Crystal, Space group, Functional, HSE06-D4 adsorption energy of COOH [eV], HSE06+D4 adsorption energy difference (COOH minus HCOO) [eV], HSE06-D4 adsorption energy of HCOO [eV]
La3Ni4P4(017) surface, Immm, the study of adsorption in HSE06+D4 (starting from r2SCAN's structures), -2.77, 0.57, -3.34